Q: What does r²SCAN+U shifted to the HSE06 gap give for Mn4Ta2O9 in P-3c1?
A: The lowest photon energy with direct absorption coefficient α_dir ≥ 1 μm⁻¹ is 4.20 eV, the calculated E_onset − Eg is 0.08 eV, the lowest photon energy with direct absorption coefficient α_dir ≥ 10 μm⁻¹ is 4.53 eV, the direct absorption coefficient at 589 nm is 0.00 per μm and the ideal solar conversion efficiency of a 0.5 micron thick PV cell without phonon-assisted absorption is 0.0 %.

Task: estimate the r²SCAN+rVV10 shifted to the HSE06 gap result for CdHClF2 in P2_1/m.
Answer: lowest photon energy with direct absorption coefficient α_dir ≥ 1 μm⁻¹ 4.36 eV, calculated E_onset − Eg 0.29 eV, lowest photon energy with direct absorption coefficient α_dir ≥ 10 μm⁻¹ 5.55 eV, direct absorption coefficient at 589 nm 0.00 per μm and ideal solar conversion efficiency of a 0.5 micron thick PV cell without phonon-assisted absorption 0.0 %

Q: What does r²SCAN+rVV10 shifted to the HSE06 gap give for C2H3Cl3 (trichloroethane) in P2_1/c?
A: The lowest photon energy with direct absorption coefficient α_dir ≥ 1 μm⁻¹ is 6.71 eV, the calculated E_onset − Eg is 0.10 eV, the lowest photon energy with direct absorption coefficient α_dir ≥ 10 μm⁻¹ is 6.93 eV, the direct absorption coefficient at 589 nm is 0.00 per μm and the ideal solar conversion efficiency of a 0.5 micron thick PV cell without phonon-assisted absorption is 0.0 %.

Q: What does r²SCAN+rVV10 shifted to the HSE06 gap give for K2PbI2F2 in I4/mmm?
A: The lowest photon energy with direct absorption coefficient α_dir ≥ 1 μm⁻¹ is 3.93 eV, the calculated E_onset − Eg is 0.04 eV, the lowest photon energy with direct absorption coefficient α_dir ≥ 10 μm⁻¹ is 4.64 eV, the direct absorption coefficient at 589 nm is 0.00 per μm and the ideal solar conversion efficiency of a 0.5 micron thick PV cell without phonon-assisted absorption is 0.1 %.

Q: What does r²SCAN+rVV10 shifted to the HSE06 gap give for LiPbNpCl6 in P-31c?
A: The lowest photon energy with direct absorption coefficient α_dir ≥ 1 μm⁻¹ is 4.29 eV, the calculated E_onset − Eg is 0.64 eV, the lowest photon energy with direct absorption coefficient α_dir ≥ 10 μm⁻¹ is 4.50 eV, the direct absorption coefficient at 589 nm is 0.00 per μm and the ideal solar conversion efficiency of a 0.5 micron thick PV cell without phonon-assisted absorption is 0.1 %.

Q: What does r²SCAN shifted to the HSE06 gap give for LiYb(CO3)2 in C2/c?
A: The lowest photon energy with direct absorption coefficient α_dir ≥ 1 μm⁻¹ is 3.69 eV, the calculated E_onset − Eg is 0.02 eV, the lowest photon energy with direct absorption coefficient α_dir ≥ 10 μm⁻¹ is 3.74 eV, the direct absorption coefficient at 589 nm is 0.00 per μm and the ideal solar conversion efficiency of a 0.5 micron thick PV cell without phonon-assisted absorption is 0.6 %.

Q: What does r²SCAN+rVV10 shifted to the HSE06 gap give for RbK2InBr4 in P2/m?
A: The lowest photon energy with direct absorption coefficient α_dir ≥ 1 μm⁻¹ is 4.02 eV, the calculated E_onset − Eg is 0.08 eV, the lowest photon energy with direct absorption coefficient α_dir ≥ 10 μm⁻¹ is 4.42 eV, the direct absorption coefficient at 589 nm is 0.00 per μm and the ideal solar conversion efficiency of a 0.5 micron thick PV cell without phonon-assisted absorption is 0.0 %.

Q: What does r²SCAN shifted to the HSE06 gap give for ordered Rb0.5Li0.5PO3 in Fdd2?
A: The lowest photon energy with direct absorption coefficient α_dir ≥ 1 μm⁻¹ is 8.06 eV, the calculated E_onset − Eg is 0.86 eV, the lowest photon energy with direct absorption coefficient α_dir ≥ 10 μm⁻¹ is 9.14 eV, the direct absorption coefficient at 589 nm is 0.00 per μm and the ideal solar conversion efficiency of a 0.5 micron thick PV cell without phonon-assisted absorption is 0.0 %.